DFT results

Calculations on CsSrHgSb (space group F4̄3m) with r²SCAN+rVV10 yield a net spin moment of 0.00 μB/atom.
With r2SCAN, we obtain for TiCo₃Be₂ (space group P3̄m1) a volume per atom of 10.0 Å³/atom.
Calculations on ordered BaHf₀.₅Zr₀.₅O₃ (space group R3̄m) with r2SCAN yield a volume per atom of 14.7 Å³/atom.
With diffusion Monte Carlo on cohesion (with LDA's fixed nodes), we obtain for KAgO₂ (space group Cmcm) a diffusion Monte Carlo cohesive energy of 2.77 eV atom⁻¹.